Simulation summary

crystal & system & method & remark & result \\
\hline
gaseous MoO2Cl(NH2) & name: amidochlorodioxomolybdenum & ωB97M-V//ωB97X-D3(BJ) & - & N 2p character of the orbital vacated on vertical ionization 70 %; O 2p character of the orbital vacated on vertical ionization 13 %; Cl 3p character of the orbital vacated on vertical ionization 13 %; root-mean-square radius of the orbital emptied on vertical ionisation 1.8 Å \\
hydroxylated low-cristobalite SiO2(101) with 4.9 non-geminal silanols per nm² & etch step (*O)2Si(OH)2 + H2O(g) + H2O(g) → (*O)Si(OH)3 + *OH + H2O(g) (H2O breaking the Si-O back bond, with a second H2O as the proton's relay; once the site has reacted with 1 H2O), 1.63 nm² cell & ωB97M-V//r2SCAN+rVV10 with a CCSD(T) cluster correction & not checked against measurements & combined adsorption energy of the two reactant molecules before reaction (negative = exothermic) -1.26 eV; energy change of reaction, separated reactants to products after desorption -0.09 eV; ΔE from separated reactants to adsorbed products, prior to desorption -0.68 eV; energy of the desorbed gaseous product relative to its adsorbed state 0.59 eV \\